According to DFT-HSE06, a neutral Pd antisite on the Zn site in Ca₂Pd₃Zn [No. 166] (supercell size: 24 atoms) has a mean density of states in a window of roughly ±0.4 eV centred on EF of 0.274 states/eV per atom. According to optPBE-vdW, Cu11SbAs4Se16 [P1] has a mean density of states in a window of roughly ±0.4 eV centred on EF of 0.463 states/eV per atom. According to DFT-PBEsol, MnAu₅Cu₂ [No. 55] has a mean density of states in a window of roughly ±0.4 eV centred on EF of 0.362 states/eV per atom, a spin polarisation in the vicinity of the Fermi level of -22.67 % and a maximum spin magnetic moment on a single atom of 3.906 μ_B. At the DFT-PBEsol level, a Hf substitutional on Nb in Ti₃Ta₄NbC₄ [No. 156] (1 out of 4) shows a mean density of states in a window of roughly ±0.4 eV centred on EF of 0.694 states/eV per atom. At the DFT-r2SCAN level, MgHf₂In₃ [No. 123] shows a mean density of states in a window of roughly ±0.4 eV centred on EF of 0.466 states/eV per atom. At the DFT-r2SCAN level, a Zn substitutional on Al (site 6 of 10) in Ag₃Al₅ [No. 156] (dopant: Zn, 3.33%) (remark: doubtful: differences from other cells or methods may come from unequal k-meshes, smearings or other settings) shows a mean density of states in a window of roughly ±0.4 eV centred on EF of 0.336 states/eV per atom. According to HISS, a neutral Cu monovacancy in Ir₇Cu [No. 225] (supercell size: 32 atoms) has a mean density of states in a window of roughly ±0.4 eV centred on EF of 0.706 states/eV per atom. At the r²SCAN+SOC level, a neutral In antisite on the Ir site (9-fold site) in Ir₅In₂Sn₅ [No. 107] (supercell size: 36 atoms) shows a mean density of states in a window of roughly ±0.4 eV centred on EF of 0.366 states/eV per atom. At the DFT-HSE06 level, a neutral Sb vacancy (site 1 of 2) in Ca8Sb5Te [I-4] (28-atom cell) (remark: doubtful: the average over energy may be far from the value at the Fermi level itself, and can even change the other way) shows a mean density of states in a window of roughly ±0.4 eV centred on EF of 0.102 states/eV per atom. At the MS-B86bl level, a Cd substitutional on Pd in CdI2-type palladium ditelluride (dopant: Cd, 11.1%) shows a mean density of states in a window of roughly ±0.4 eV centred on EF of 0.505 states/eV per atom. According to DFT-r2SCAN, a neutral Ta antisite on the Zr site (6-fold site) in Zr₅TaSb₂ [No. 15] (supercell size: 32 atoms) has a mean density of states in a window of roughly ±0.4 eV centred on EF of 0.778 states/eV per atom. At the DFT-r2SCAN level, a Ru substitutional on Ir in ZrTaIr₂ [No. 123] (1 out of 16) shows a mean density of states in a window of roughly ±0.4 eV centred on EF of 0.658 states/eV per atom.